DFT results

Task: estimate the DFT-PBEsol result for the indium iron fluoride InFeF6 (P-1) (-0.5% uniaxial strain along [11-20]).
Answer: theoretical band gap E_g 1.44 eV

Q: What does hybrid DFT (HSE06) give for intermetallic PtAgCu2 (P2/m) (remark: doubtful: it includes the strain energy of another functional's geometry)?
A: The formation energy per atom is -0.05 eV/atom.

Task: estimate the DFT-PBEsol result for Sc2GeTe (P63/mmc).
Answer: stiffness matrix element C33 126.1 GPa, stiffness matrix element C44 65.50 GPa, Poisson's ratio (Hill) 0.258, longitudinal sound velocity v_l (polycrystalline) 4.991 km/s, v_t (polycrystal) 2.852 km/s and elastic-constant Debye temperature T_D 334.4 K

Task: estimate the GFN1-xTB (tight binding) result for SnSiGe2 (Pm).
Answer: cell volume per atom 25.6 Å^3/atom

Q: What does HISS give for intermetallic TaNi5 (P-62m)?
A: The theoretical band gap E_g is 0.00 eV.

Task: estimate the v2-sregTM result for AgZnSbO4 (I-4) (remark: doubtful).
Answer: directionally averaged hole effective mass (harmonic mean) 3.506 m0

Task: estimate the DFT-PBEsol result for the iron zirconium silicide Fe4ZrSi3 (P4/mmm).
Answer: min. optical phonon freq. at Γ (imag. as negative) 175.4 cm^-1

Q: What does SevenNet-0 (machine-learned potential) give for MoGeO2 (R-3m) (-1% uniaxial strain along [11-20])?
A: The min. optical phonon freq. at Γ (imag. as negative) is 66.13 cm^-1.

Q: What does DFT (LDA) give for MgCd3O4 (P-43m) (+1.5% uniaxial strain along [110])?
A: The cell volume per atom is 14.6 Å^3/atom.

Task: estimate the hybrid DFT (HSE06) result for the indium gallium aluminum phosphide InGa4Al3P8 (R3m).
Answer: formation energy per atom -0.56 eV/atom

Task: estimate the PET-OMat-S (machine-learned potential) result for Mg2EuAs2 (P-3m1).
Answer: formation energy per atom -0.97 eV/atom

Q: What does v2-sregTM give for the nickel nitride Ni3N (P-6m2) (on the lattice of Mn3N)?
A: The average DOS within approximately ±0.2 eV of the Fermi level is 0.668 states/eV per atom, the avg. Fermi velocity v_F is 2.707 10⁵ m/s, the spin polarization near the Fermi level is -41.93 % and the highest spin moment of any atom is 0.590 μB.

Q: What does DFT-PBEsol give for the barium strontium sulfide Ba2SrS3 (Immm) (remark: doubtful)?
A: The m_e* is 0.42 m0.

Q: What does OFR2 give for W7Ir (Pm-3)?
A: The cell volume per atom is 15.7 Å^3/atom.

Q: What does DFT-PBEsol give for CsRbLi2Hg2S4 (Cmm2)?
A: The B_0 is 21 GPa.

Q: What does DFT-PBEsol give for intermetallic Ba2CuAu (P63/mmc)?
A: The cell volume per atom is 36.0 Å^3/atom.

Task: estimate the rVV10 result for the zirconium tin selenide ZrSn2Se6 (P-3m1) (remark: doubtful: the gap is so narrow that the bands may be inverted).
Answer: directionally averaged hole effective mass (harmonic mean) 0.478 m0

Task: estimate the hybrid DFT (HSE06) result for Sc4PAsBi2 (P2/m).
Answer: cell volume per atom 22.9 Å^3/atom

Q: What does DFT (r2SCAN) give for intermetallic TiPd7 (I4/mmm)?
A: The formation energy per atom is -0.39 eV/atom.

Q: What does PET-MAD-S 1.6 (machine-learned potential) give for orthorhombic SrCuO2 (at 5 GPa)?
A: The cell volume per atom is 13.5 Å^3/atom.

Q: What does DFT (LDA) give for intermetallic LaY2In (P4/mmm)?
A: The cell volume per atom is 27.8 Å^3/atom.

Q: What does TPSS give for intermetallic LaTi2Rh2 (Fmmm)?
A: The average DOS within approximately ±0.4 eV of the Fermi level is 0.915 states/eV per atom.

Q: What does hybrid DFT (HSE06) give for tetragonal YSi2 (+3% biaxial strain in the (110) plane, other dimensions held) (remark: without LO-TO splitting)?
A: The top zone-centre optical mode is 394 cm^-1.

Q: What does DFT-PBEsol give for Hf2WPt (Fm-3m)?
A: The min. optical phonon freq. at Γ (imag. as negative) is 134.4 cm^-1, the electron-phonon coupling parameter is 0.105 and the electron mean free path (EMFP) at room temperature is 23.16 nm.